First-principles data

When polar orthorhombic (Pca21) Hf0.5Zr0.5O2 with Er on 12.5% of the cation sites and compensating vacancies on 3.12% of the O sites (0 GPa, Hf14Zr14Er4O62 quasirandom supercell, single configuration) is calculated with r2SCAN+rVV10 (remark: not checked against measurements), the a-axis lattice constant is 5.252 Å, the b lattice parameter is 5.075 Å and the c-axis length is 5.122 Å.
We ran DFT-PBEsol on wurtzite AlN with Ca on 12.5% of the cation sites and Hf on 12.5% of the cation sites (stress-free, one quasi-random Al36Ca6Hf6N48 cell) (remark: not checked against measurements) and found that its a-axis lattice constant is 3.263 Å and its c-axis length is 5.073 Å.
When a coherent, periodic (111) multilayer of perovskite-phase SrTiO3 and CaHfO3 (2 and 2 cation planes in turn, stress-free, space group R3, pseudocubic axes a ≤ b ≤ c) is calculated with DFT-PBEsol (remark: not checked against measurements), the a-axis lattice constant is 3.958 Å, the b-axis lattice constant is 3.958 Å, the cell length c is 3.958 Å, the formula unit volume V_fu is 62.00 Å3, the average M–X–M angle between connected octahedra is 156.7 deg and the maximum angular distortion of the unit cell from 90° is 0.7 deg.
We ran DFT-PBEsol on planar-constrained hexagonal h-AlN with 16.7% of the cations replaced by Er (0 GPa, Al40Er8N48 quasirandom supercell, single configuration) (remark: not checked against measurements) and found that its a-axis lattice constant is 3.403 Å and its c-axis length is 4.346 Å.
We ran DFT (LDA) on polar orthorhombic (Pca21) HfO2 with Sr on 3.12% of the cation sites and compensating vacancies on 1.56% of the O sites (0 GPa, Hf31SrO63 quasirandom supercell, single configuration) (remark: not checked against measurements) and found that its a-axis lattice constant is 5.193 Å, its b lattice parameter is 4.982 Å and its c-axis length is 5.020 Å.
We ran DFT-r2SCAN on polar orthorhombic (Pca21) HfO2 with La on 6.25% of the cation sites and W on 3.12% of the cation sites (0 GPa, Hf29La2WO64 quasirandom supercell, single configuration) (remark: not checked against measurements) and found that its a-axis lattice constant is 5.283 Å, its b lattice parameter is 5.074 Å and its c-axis length is 5.098 Å.
When Pt2CdZn [P4/mmm, no. 123] is calculated with DFT-PBEsol, the cell parameter a is 2.902 Å and the unit cell dimension c is 7.249 Å. When it is measured, a = 2.9, c = 7.24 Å (Guinier powder diffraction).
We ran DFT-r2SCAN on Ce-doped polar orthorhombic Hf0.5Zr0.5O2 (Pca2₁) with Ce on 6.25% of cation sites ((111) film, +3% biaxial strain, one Hf15Zr15Ce2O64 SQS) (remark: not checked against measurements) and found that its a-axis lattice constant is 5.359 Å, its b lattice parameter is 5.150 Å and its c-axis length is 5.154 Å.
We ran DFT (LDA) on polar orthorhombic (Pca21) ZrO2 with In on 6.25% of the cation sites and compensating vacancies on 1.56% of the O sites (stress-free, one quasi-random Zr30In2O63 cell) (remark: not checked against measurements) and found that its a-axis lattice constant is 5.212 Å, its b lattice parameter is 5.025 Å and its c-axis length is 5.050 Å.
We ran DFT-r2SCAN on layered hexagonal (held flat) GaN with Sb on 8.33% of the cation sites (stress-free, one quasi-random Ga44Sb4N48 cell) (remark: not checked against measurements) and found that its a-axis lattice constant is 3.364 Å and its c-axis length is 4.794 Å.
We ran DFT-PBEsol on perovskite SrTiO3 with 1 Hf for Ti in 4 formula units ((001) film clamped to the lattice of SrMoO3, space group P1, pseudocubic axes a ≤ b) (remark: not checked against measurements; for one orientation of the dopants) and found that its a-axis lattice constant is 3.951 Å, its b-axis lattice constant is 3.951 Å, its cell length c is 3.953 Å, its formula unit volume V_fu is 61.70 Å3, its average M–X–M angle between connected octahedra is 165.7 deg and its maximum angular distortion of the unit cell from 90° is 0.1 deg.
When layered hexagonal (held flat) Al0.75Sc0.25N with Ti on 18.8% of the cation sites and compensating vacancies on 6.25% of the cation sites (stress-free, one quasi-random Al24Sc12Ti9N48 cell) is calculated with DFT-PBEsol (remark: not checked against measurements), the a-axis lattice constant is 3.433 Å and the c-axis length is 4.274 Å.